| Formula | Symmetry | Case | Method | Remark | Result |
|---|---|---|---|---|---|
| GaN(10-10), with one OH on each top Ga and one H on each top N | - | N atom (in C8H25HfN4; bonded to H, 2 C and Hf) of reacted Hf(NMe2)4 (split into C6H18HfN3 (on O) and C2H7N (with H from the slab, with no bond to the surface)), coverage 1.01 per nm² | PBEsol ΔSCF on r2SCAN+rVV10 geometries | its lab check passed, but had no case like this; other products may be lower | N 1s core ionization energy (relative to the vacuum level of the surface with no adsorbate, calibrated using one experimental peak) 404.44 eV; nitrogen 1s core-electron binding energy shift (ΔCEBE) from the same level in the substrate 2.12 eV |
| MgZnO<sub>2</sub> in space group Pmc2₁ doped to 1.3×10²¹ cm⁻³ with Ga on the Zn sublattice (6.25% of sites) | - | ordered alloy, periodic array of neutral dopants, at the undoped r2SCAN lattice, no spin-orbit coupling | LAK on r2SCAN geometries | not checked against measurements | host-core-aligned shift of the valence band maximum (VBM) with doping -0.038 eV; valence-band-edge spectral weight after doping 91 %; Ga share of the VB edge 0.0 %; energy shift of the bottom of the conduction band on doping, with the cores of the host atoms lined up -0.108 eV; retained spectral weight at the conduction band minimum (CBM) 99 %; Ga share of the CB edge 4.0 % |
| CH3N(CH3)CH2CHCH2 adsorbed on Ni/Si-terminated NiSi(010) (axes b < a < c) | - | - | rev-vdW-DF2 | - | change in zero-point energy upon adsorption 0.08 eV; net Bader charge of the adsorbate -1.26 e; Δφ on adsorption at 1.16 nm² per adsorbate -1.28 eV; top harmonic vibrational frequency of the adsorbed species 3038 cm-1 |
| Ti2AlN | P63/mmc | interstitial Cr | PBEsol on r2SCAN geometries | not checked against measurements | dissolution energy of Cr, referenced to bulk Cr 3.37 eV |
| Ga dangling bond (backed by two As and one O) with added OH near the interface of Al2O3 on cation-terminated In0.5Ga0.5As(001) | - | 0.3 Å into the In0.5Ga0.5As from interface 2, the lower cation-terminated (001) face of In0.5Ga0.5As against Al2O3 | r²SCAN | one site in one model; the passivant also bonds to other atoms; this method missed its lab check | O-H bond length, charge state 0 0.964 Å; ν̃_harm(O-H), charge state 0 3773 cm-1; fundamental O-H stretch frequency (anharmonic), charge state 0 3599 cm-1; harmonic O-D stretching-mode wavenumber in the 0 charge state 2747 cm-1; anharmonic stretch wavenumber of the O-D bond, charge 0 2654 cm-1 |
| non-crystalline In-Ga oxide of metal composition In:Ga = 1:2 | - | O atom (of a hydroxyl; neighbours In at 2.17 Å (which has 5 O), In at 2.19 Å (6 O); H at 0.979 Å; 0.98 Å from the defect) at an O vacancy holding two H (charge +2; as one H on metal and a hydroxyl; the missing O was bonded to 2 Ga; nearest metals Ga at 1.8 Å, Ga at 2.0 Å, Ga at 2.7 Å, In at 3.3 Å and In at 3.5 Å) | r²SCAN | such values missed their lab check; a learned potential made the glass; the sign means little, as η is near 1 | NQCC C_Q for ¹⁷O -5.18 MHz; EFG tensor asymmetry 0.85 |
| reaction Ru(CH3C(CH2)CHC(CH2)CH2)(dmpd)* → Ru(dmpd)* + CH3C(CH2)CHC(CH2)CH2* on Ru(10-15) | - | dmpd: 2,4-dimethylpentadienyl | harmonic transition-state theory on RPBE//rev-vdW-DF2 | only an estimate, as no saddle converged | log10 of the forward rate constant in s⁻¹ at 200 °C 6.3; log10 of the forward rate constant in s⁻¹ at 300 °C 7.6; log10 of the forward rate constant in s⁻¹ at 400 °C 8.5; log₁₀(k_−1/s⁻¹), reverse step, per site with θ = 1 for each reacting adsorbate, T = 300 °C -2.6 |
| H<sub>2</sub>O<sub>2</sub>* → OOH* + H* step on rhodium(111) carrying 2.5 preadsorbed N,N'-dimethylacetamidinate (Me-amd) ligands per nm² | - | 1.57 nm² cell, Me-amd: N,N'-dimethylacetamidinate | rev-vdW-DF2 | this method missed its lab check on clean surfaces' barriers; a reactant or product has no intact minimum; the clean surface's value is doubtful; the clean surface's cell may differ in width | ΔE<sub>a</sub>,app (covered − clean), with gas-phase reference states -0.16 eV |